Task: estimate the DFT (r2SCAN) result for W<sub>2</sub>TaZr<sub>2</sub>C<sub>3</sub> in I4/mmm.
Answer: K<sub>0</sub> 267 GPa

Task: estimate the DFT (PBEsol) result for Zn<sub>6</sub>PdV in P4/mmm.
Answer: modulus of elasticity in shear 38 GPa and modulus of elasticity in tension 103 GPa

Task: estimate the DFT (r2SCAN) result for Ga<sub>3</sub>ScO<sub>3</sub> in P-31m.
Answer: net magnetization 0.00 Bohr magnetons per atom

Q: What does DFT (r2SCAN) give for WIn<sub>2</sub>N<sub>4</sub> in R-3 (non-spin-polarized)?
A: The density is 6.66 g/cm^3 and the crystal binding energy relative to isolated atoms is 4.76 eV atom⁻¹.

Task: estimate the r2SCAN+rVV10 result for MnCu4C2S2 in No. 111.
Answer: net magnetization 0.00 Bohr magnetons per atom

Q: What does r2SCAN+rVV10 give for SnMgSe in P3m1?
A: The density is 4.15 g/cm^3, the energy above the lowest-energy combination of other phases is 185 meV/atom and the crystal binding energy relative to isolated atoms is 3.46 eV atom⁻¹.

Task: estimate the DFT (r2SCAN) result for the (10-11) surface of K2Na7Sb3 in P-3m1.
Answer: IP 2.31 eV

Q: What does DFT (r2SCAN) give for MgInSi in P-1?
A: The heat of formation is -0.05 eV atom⁻¹.

Q: What does r2SCAN+U give for LiMnOsTcO6 in C2?
A: The average volume per atom is 10.4 Å³/atom.

Task: estimate the r2SCAN+rVV10 result for VBSeS<sub>3</sub> in P-1.
Answer: net magnetization 0.00 Bohr magnetons per atom

Q: What does DFT (r2SCAN) give for Ti<sub>4</sub>YN<sub>5</sub> in R-3m?
A: The heat of formation is -1.87 eV atom⁻¹.

Task: estimate the DFT (r2SCAN) result for ScWGe2 in I4/mmm.
Answer: heat of formation -0.04 eV atom⁻¹

Q: What does r2SCAN+rVV10 give for Bi<sub>36</sub>Rh<sub>11</sub>Fe in P-3?
A: The density is 10.74 g/cm^3, the energy above the lowest-energy combination of other phases is 25 meV/atom, the crystal binding energy relative to isolated atoms is 3.48 eV atom⁻¹ and the density of states at the Fermi level is 0.06 per eV per atom.

Q: What does DFT (r2SCAN) give for Mo<sub>4</sub>YN<sub>5</sub> in Pbcm?
A: The average volume per atom is 12.9 Å³/atom.

Q: What does DFT (r2SCAN) give for RuScAu<sub>2</sub>O<sub>6</sub> in P-1?
A: The net magnetization is 0.01 Bohr magnetons per atom.

Task: estimate the r2SCAN+rVV10 result for SnPbTl<sub>8</sub>Te<sub>6</sub> in I4/m.
Answer: modulus of elasticity in shear 18.1 GPa and modulus of elasticity in tension 46 GPa

Q: What does DFT (r2SCAN) give for Al<sub>9</sub>Mn<sub>3</sub>Lu<sub>2</sub>Ca<sub>4</sub> in C2?
A: The density is 4.14 g/cm^3, the energy above the lowest-energy combination of other phases is 61 meV/atom, the crystal binding energy relative to isolated atoms is 3.59 eV atom⁻¹ and the density of states at the Fermi level is 0.53 per eV per atom.

Q: What does r2SCAN+U give for Cr<sub>2</sub>AlFeO<sub>6</sub> in R3?
A: The calculated energy band gap is 1.96 eV.

Task: estimate the PET-MAD, harmonic, on a structure that the potential relaxed and DFT didn't result for LaRhB in Cmmm.
Answer: minimum optical mode frequency at Γ from a machine-learning force field (MLFF, imaginary modes negative) 7 1/cm, highest zone-centre mode wavenumber from an ML force field neglecting LO/TO splitting 1141 1/cm, MLIP-predicted frequency of the softest cell-doubling mode (negative for an unstable mode) 3 1/cm, most negative phonon frequency (MLIP, 0 if no imaginary modes) 0 1/cm, maximum phonon frequency (machine-learning potential) 1141 1/cm and MLIP-predicted mean phonon wavenumber 255 1/cm

Task: estimate the r2SCAN+rVV10 result for AlAg<sub>5</sub>S<sub>4</sub> in P-42<sub>1</sub>m.
Answer: density 5.70 g/cm^3, energy above the lowest-energy combination of other phases 19 meV/atom and crystal binding energy relative to isolated atoms 3.60 eV atom⁻¹

Task: estimate the r2SCAN+U result for ScAl3Mo4O12 in R-3.
Answer: net magnetization 0.00 Bohr magnetons per atom

Task: estimate the DFT (r2SCAN) result for Ni<sub>3</sub>V<sub>5</sub>Hf<sub>2</sub> in Pmma (remark: the magnetic order is undecided).
Answer: highest magnetic moment on any atom 0.99 μB, magnetisation μ<sub>0M</sub> 0.00 T and magnitude of the spin polarization at the Fermi level 0.00 %

Q: What does r2SCAN+U+rVV10 give for Co<sub>2</sub>BiYSe<sub>5</sub> in P2<sub>1</sub>/m?
A: The average volume per atom is 26.6 Å³/atom.

Q: What does DFT (PBEsol) give for Pd<sub>13</sub>Ni<sub>3</sub>Te<sub>2</sub> in C2/m?
A: The heat of formation is -0.10 eV atom⁻¹.